Computed values

Cd10S2Te3Se5 (Pm) | hybrid DFT (HSE06) (remark: doubtful: it includes the strain energy of another functional's geometry) | alloy formation enthalpy from the Cm parent compounds Cd5STe4 and Cd5SSe4: 8.597 meV atom⁻¹